We ran r2SCAN on La$_{4}$SbO$_{4}$I (space group C2/m, monoclinic) and found that its volume is 22.8 Å³/atom. We ran r2SCAN on Ca$_{4}$AuSb$_{3}$ (space group C2/m, monoclinic) and found that its formation energy is -1.06 eV/atom. When diphosphorus pentoxide (space group Pmn2$_{1}$, orthorhombic) is calculated with r²SCAN+rVV10, the density is 2.79 g/cm³, the energy above competing phases is 24 meV/atom and the cohesive energy is 5.19 eV/atom. When P4O10 (phase not stated) is measured, the density is 2300 kg/m³ (298 K) and the cohesive energy is 6734.3 kJ/mol (enthalpy of atomisation at 298.15 K). When Ti$_{3}$VN$_{5}$ (space group Cm, monoclinic) is calculated with r2SCAN, the volume is 10.0 Å³/atom. When Cu$_{2}$MoO$_{5}$ (space group P-1, triclinic) is calculated with r2SCAN, the magnetic moment is 0.00 μB/atom. When LaGaO$_{2}$ (space group C2/m, monoclinic) is calculated with r2SCAN, the formation energy is -2.74 eV/atom. When CeCoB$_{4}$ (space group Cmmm, orthorhombic) is calculated with r2SCAN, the formation energy is -0.52 eV/atom. We ran r2SCAN on Ir$_{3}$O$_{5}$ (space group Pmma, orthorhombic) and found that its volume is 11.2 Å³/atom. We ran r²SCAN+rVV10 on Mg$_{2}$Ti$_{2}$Se$_{5}$ (space group P1, triclinic) (remark: the magnetic order is undecided) and found that its largest atomic moment is 0.85 μB, its size of the spin polarisation at Fermi level is 46 % and its lead of parallel spins over the best other order is -2 meV per magnetic atom. When Cs$_{10}$Sn$_{4}$Te$_{3}$ (space group I-42m, tetragonal) is calculated with HSE06, the calculated band gap is 1.81 eV. We ran r2SCAN on the (11-2) face of alpha-lithium aluminium hydride (space group P2$_{1}$/c, monoclinic) and found that its surface energy is 0.20 J/m2. We ran r²SCAN with independent particles and HSE06's gap, at long wavelengths on Li$_{2}$MgCdHfO$_{5}$ (space group C2, monoclinic) (gap: HSE06, wavelength: 589, thickness: 500) and found that its long-wave refractive index by independent particles is 1.90 and its long-wave birefringence by independent particles is 0.023.